[HISS] anatase titanium dioxide, Mg at the Ti position (Mg_Ti), total magnetic moment 1 μB for q = -1 and 0 μB for q = -2 (remark: one charge is never the lowest (negative U); the host also self-traps holes; such values missed their lab check): vertical photoionisation energy for hole release from charge state -1 = 3.35 eV
[DD-r2SCAN] 4H-SiC (P63mc), Si on C's site next to a vacancy of C, on the quasi-cubic site of C and the quasi-cubic site of C, net spin 1 μB at charge -1 and 0 μB at charge -2 (remark: the same atoms are lower as another defect; it has rearranged away from the named sites; such values missed their lab check): optical ionization energy (vertical) for electron detrapping from charge -2 = 1.09 eV, vertical optical emission energy, defect to valence band, charge -2 before capture = 2.41 eV
[HSE06 hybrid DFT] magnesium oxide (MgO), Hf at the Mg position (Hf_Mg), total magnetic moment 0 μB for q = +2 and 1 μB for q = +1 (remark: such energies were too low in their lab check): optical ionization energy (vertical) for electron detrapping from charge +1 = 2.28 eV, vertical optical emission energy, defect to valence band, charge +1 before capture = 4.26 eV
[HSE06 hybrid DFT] sapphire (alumina), Ge–vacancy defect pair (Ge_Al–Vac_O), total magnetic moment 1 μB for q = -2 and 0 μB for q = -3 (remark: the same atoms are lower as another defect; such energies were too low in their lab check): optical ionization energy (vertical) for electron detrapping from charge -3 = 2.40 eV, vertical optical emission energy, defect to valence band, charge -3 before capture = 5.71 eV
[HISS] monoclinic HfO2 (P21/c), Sr on Hf's site next to a vacancy of O, on the O site with 3 Hf neighbours at a mean 2.08 Å, net spin 1 μB at charge +1 and 0 μB at charge 0 (remark: one charge is never the lowest (negative U); the host also self-traps holes; such values missed their lab check): vertical photoionisation energy for hole release from charge state +1 = 2.50 eV
[HISS] beta-gallium oxide (C2/m, no. 12), C–vacancy defect pair (C_O–Vac_O), first O site 4-coordinate by Ga, mean 2.01 Å, second O site 3-coordinate by Ga, mean 1.87 Å, spin-only moments 0 μB (charge +2) and 1 μB (charge +1), charge +1 in a higher-lying local minimum (remark: one charge is never the lowest (negative U); such values missed their lab check): optical ionization energy (vertical) for electron detrapping from charge +1 = 3.64 eV
[r2SCAN meta-GGA] gallium arsenide (GaAs), vacancy–H defect pair (Vac_As–H_i), spin state with total moment 0 μB for defect charge +2 and 1 μB for defect charge +1, metastable form of the defect at charge +1 (remark: one charge is never the lowest (negative U); such energies were too low in their lab check): optical ionization energy (vertical) for electron detrapping from charge +1 = 0.94 eV, vertical photoionisation energy for hole release from charge state +2 = 0.91 eV
[r2SCAN meta-GGA] monoclinic zirconia (P2_1/c, no. 14), Sr at the Zr position (Sr_Zr), total magnetic moment 1 μB for q = +1 and 0 μB for q = 0 (remark: the same atoms are lower as another defect; the host also self-traps holes; such energies were too low in their lab check): vertical photoionisation energy for hole release from charge state +1 = 1.34 eV
[HSE06 hybrid DFT] cubic yttrium oxide, Sb at the Y position (Sb_Y), Y site type: 6 × O at mean 2.28 Å, spin polarization 1 μB at q = -3 and 0 μB at q = -4 (remark: it has rearranged away from the named sites; one charge is never the lowest (negative U); the same atoms are lower as another defect; such energies were too low in their lab check): optical ionization energy (vertical) for electron detrapping from charge -4 = 1.65 eV
[HSE06 hybrid DFT] ordered Hf0.5Zr0.5O2 (Pc, no. 7), S at the O position (S_O), O site, 2 Hf + 1 Zr neighbours at a mean 2.11 Å, net moment 0 μB at charge +2 and 1 μB at charge +1, metastable form at charge +1 (remark: a lower electronic state was found; one charge is never the lowest (negative U); the host also self-traps holes; such energies were too low in their lab check): vertical photoionisation energy for hole release from charge state +2 = 5.22 eV
[HISS] quartz (silica) (P3_221, no. 154), C–F defect pair (C_Si–F_O), spin state with total moment 1 μB for defect charge 0 and 0 μB for defect charge -1, metastable form of the defect at charge -1 (remark: it has rearranged away from the named sites; such values missed their lab check): optical ionization energy (vertical) for electron detrapping from charge -1 = 3.66 eV, vertical optical emission energy, defect to valence band, charge -1 before capture = 5.31 eV
[HSE06 hybrid DFT] bixbyite In2O3 (Ia-3), Ga on In's site next to a vacancy of In, on the In site with 6 O neighbours at a mean 2.18 Å and the In site with 6 O neighbours at a mean 2.19 Å, net spin 1 μB at charge -2 and 0 μB at charge -3, in a metastable form at charge -2 (remark: one charge is never the lowest (negative U); such energies were too low in their lab check): optical ionization energy (vertical) for electron detrapping from charge -3 = 1.77 eV